Formula, Case, Functional, Remark, Result
the reaction CH2CH* → CH2C* + H* on Al/Cu-terminated θ-CuAl2(101), -, RPBE//rev-vdW-DF2, the surface itself rearranges, activation barrier from the adsorbed reactant 1.62 eV
monolayer PtSe2 on a polar monolayer of CuBiP2S6, "√3×√3 on 1×1 cells, rotated by 30°, the polar layer strained to fit, the polar layer's dipole towards PtSe2, which lies on its side with the Cu", optB86b-vdW, not checked against measurements, valence band maximum relative to the vacuum above -5.666 eV; conduction band minimum relative to the vacuum above -4.487 eV
amorphous HfO2 bearing 6.7 OH groups per square nanometer, "surface Hf atom (bonded to 7 O; 3.1 Å below the adsorbate-free surface's top heavy atom) beside intact adsorbed TiF4, coverage 0.84 per nm²", HSE06 ΔSCF on r2SCAN+rVV10 geometries, "its lab check passed, but had no case like this; one small patch, and a learned potential made the glass; partly dissociated, with a bond stretched by over 18%; its calibration, in a metal, may not carry over; a bond of the surface opens; less sure for a transition metal in a compound", "core-level Hf 4f7/2 binding energy (from the vacuum level of the adsorbate-free surface, calibrated to one measured line) 21.09 eV"
amorphous In-Ga-Zn oxide (In:Ga:Zn = 3:2:1), "O atom (bonded to 2 Ga and 1 Zn; 2.74 Å from the defect) at an O vacancy (charge +2; the missing O was bonded to 1 In, 1 Ga and 1 Zn; nearest metals Ga at 2.2 Å, In at 2.5 Å, Zn at 2.6 Å, In at 3.1 Å and Ga at 3.5 Å)", HSE06 on r2SCAN geometries, "such values missed their lab check; a learned potential made the glass; the sign means little, as η is near 1", quadrupole coupling C_Q of ¹⁷O -5.67 MHz